First-principles data

DFT-r2SCAN run on rhombohedral potassium metaniobate (R3m, rhombohedral), -0.75% uniaxial strain along [1-100] finished: minimum optical phonon frequency ω_min at the Γ point (imaginary modes negative) = 81.73 cm-1, average ε_∞ = 4.890, orientationally averaged refractive index in the long-wavelength limit = 2.211; vs experiment: unstrained KNbO3 (Amm2): electronic permittivity = 4.5 (single crystal, at 1060 nm, square of refractive index at 1.06 um), refractive index = 2.33 (at 633 nm)